Calculated properties

At the r2SCAN on r2SCAN+rVV10 geometries level, a surface Hf atom (bonded to 5 F and 2 O, and to N of the adsorbate; 1.0 Å below the adsorbate-free surface's top heavy atom) beside intact adsorbed Hf(NMe2)4 on HfO2(-111) (monoclinic, fluorinated, F coverage 18.3 nm⁻²) (adsorption density 0.76 nm⁻²) (remark: the surface is metastable, as it has a lower form; a bond of the surface opens; less sure, as electrons probably drifted into a level that the hole pulls down) shows a Bader charge of Hf (with the core hole, counting its charge) of 2.84 e.